Computed values

[DFT-r2SCAN] Si(100)-(2×1), with one NH2 and one H on each dimer, and every NH2 on the same side of the row, recoil ejection of SiH from the surface, kick along the outward normal to the group SiH as a whole, which has 3 Si-Si bonds to the surface and whose Si lies 2.28 Å below the highest atom, 1.18 nm² cell at 0 K: mean length of its Si-Si bonds to the surface (before the kick) = 2.38 Å, Si-H bond length within the group (before the kick) = 1.50 Å, total QTAIM charge of the group prior to recoil = -0.06 e